## Mg3V2O8 (space group Cmce)
r²SCAN results
hole polaron effective mass: 15 m₀

## Ca2VN3 (space group C2/c)
r²SCAN results
hole polaron effective mass: 2.1 m₀

## barium zincate (space group P3121)
r²SCAN results
hole polaron effective mass: 17 m₀

## epsilon-indium monoselenide
r2SCAN+rVV10 and r2SCAN results
hole polaron effective mass: 0.29 m₀